Simulation summary

## Sn3InSb (201) surface (space group C2/m, #12)
r2SCAN+rVV10 results
surface formation energy: 0.7 J/m2

## Ta3Hf4 (10-12) surface (space group P6/mmm, #191)
r2SCAN results
surface formation energy: 1.9 J/m2

## ReNbBiO6 (100) surface (space group P2_1, #4)
r2SCAN results
surface formation energy: 0.9 J/m2

## Na2KSb (110) surface (space group Fm-3m, #225)
r2SCAN results
surface formation energy: 0.4 J/m2

## IrFeTiSi (211) surface (space group F-43m, #216)
r2SCAN results
surface formation energy: 2.3 J/m2

## hollandite-type manganese dioxide (110) surface
r2SCAN+U results
surface formation energy: 1.0 J/m2

## Co2MnSi (space group Imm2), (112) surface
r2SCAN results
surface formation energy: 1.9 J/m2

## Pd3Co2Fe11 (110) surface (space group Pm-3m, #221)
r2SCAN results
surface formation energy: 2.1 J/m2

## Sc3MgH6 (space group R-3m), (0001) surface
r2SCAN results
surface formation energy: 0.5 J/m2

## FeN (iron mononitride) (space group P4_2/mmc, #131), (210) surface plane
r2SCAN results
surface formation energy: 1.5 J/m2

## LuTaRu4Sn2 (space group I41/amd), (103) surface
r2SCAN results
surface formation energy: 2.2 J/m2

## GaMn4Sb (10-12) surface (space group P-6m2, #187)
r2SCAN results
surface formation energy: 0.9 J/m2

## LaCa3Sb3 (11-23) surface (space group R3c, #161)
r2SCAN+rVV10 results
surface formation energy: 0.9 J/m2

## Be2La2GeSi (0001) surface (space group P-6m2, #187)
r2SCAN results
surface formation energy: 1.5 J/m2

## AlSi3C3N (10-12) surface (space group P3m1, #156)
r2SCAN results
remark: may be polar
surface formation energy: 3.4 J/m2

## BaSe2S (131) surface (space group Cmm2, #35)
r2SCAN+rVV10 results
surface formation energy: 0.6 J/m2

## Zn3Pr (211) surface (space group Pnma, #62)
r2SCAN results
surface formation energy: 1.1 J/m2

## TiHf7Th14O44 (1-10) surface (space group P1, #1)
r2SCAN results
surface formation energy: 1.3 J/m2

## CuIr2Ta9 (10-12) surface (space group P-3c1, #165)
r2SCAN results
surface formation energy: 3.0 J/m2

## RhCoAs (101) surface (space group Pnma, #62)
PBEsol results
surface formation energy: 1.4 J/m2

## Mg6SbAs3 (110) surface (space group Ia-3, #206)
r2SCAN results
surface formation energy: 0.7 J/m2

## Co2ZrGe (space group Fm-3m), (111) surface
r2SCAN results
surface formation energy: 2.3 J/m2

## Ca3TbAlTi3O12 (space group Pc), (10-1) surface
r2SCAN results
surface formation energy: 1.4 J/m2

## RuFeSr2O6 (20-1) surface (space group P1, #1)
r2SCAN results
remark: may be polar
surface formation energy: 1.3 J/m2